Computed values

- Si(100)-(2×1), with one H on each dimer atom, C atom (in C12H30HfN3; bonded to 2 H, N and C; one of 6 alike) of the adsorbed product of the step Si-H* + Hf(NEt2)4 → Si-Hf(NEt2)3* + HNEt2, coverage 0.85 per nm²: HSE06 ΔSCF on r2SCAN+rVV10 geometries (remark: its lab check passed, but had no case like this; the product may have lower forms) C 1s XPS binding energy referred to the vacuum level of the surface before adsorption and calibrated to a single measured peak 290.78 eV
- amorphous SiO₂ bearing 4.1 OH groups per square nanometer, C atom (in C4H12N, which has no bond to the surface; bonded to 3 H and C; 2.0 Å below the adsorbate-free surface's top heavy atom) of reacted HNEt2 (turned into C4H12N (with H from the slab, with no bond to the surface)), at a coverage of 0.69/nm²: r2SCAN ΔSCF on r2SCAN+rVV10 geometries (remark: its lab check passed, but had no case like this; one small patch, and a learned potential made the glass; the surface is metastable, as it has a lower form; other products may be lower) C 1s XPS binding energy referred to the vacuum level of the surface before adsorption and calibrated to a single measured peak 290.39 eV
- Ru(0001) slab with an ordered (2×2) overlayer of O adatoms in threefold hcp positions (¼ monolayer), C atom (bonded to 2 H and 2 C; one of 2 alike) of intact adsorbed BuNH2, at a coverage of 0.99/nm²: RPBE ΔSCF on r2SCAN+rVV10 geometries (remark: its lab check passed, but had no case like this; the hole is probably overscreened in this small cell) EB(C 1s) (EF = 0, calibrated to one experimental line) 284.97 eV
- fluorinated monoclinic HfO₂(1̄11) surface (18.3 F/nm²), C atom (bonded to H and 2 C; one of 3 alike) of intact adsorbed pyridine, at a coverage of 0.76/nm²: PBEsol ΔSCF on r2SCAN+rVV10 geometries (remark: its lab check passed, but had no case like this; the surface is metastable, as it has a lower form; a bond of the surface opens) C 1s XPS binding energy referred to the vacuum level of the surface before adsorption and calibrated to a single measured peak 291.43 eV